DFT results

When Mg1 Mn1 (#221) is calculated with WC (remark: not the ground state; without LO-TO splitting), the ω_max(Γ) is 293 cm⁻¹.
When Ba2ZrTiO6 (Fm-3m) is calculated with DFT-PBEsol (remark: without LO-TO splitting), the ω_max(Γ) is 778 cm⁻¹.
We ran PET-OMAD-S (machine-learned potential) on C2 Mg1 N4 Pb1 (#12) (remark: without LO-TO splitting) and found that its ω_max(Γ) is 2009 cm⁻¹.
When AlCl3 (aluminum chloride) (#12) (-2.25% (001) biaxial strain) is calculated with PBE+D3(BJ) (remark: without LO-TO splitting), the ω_max(Γ) is 458 cm⁻¹.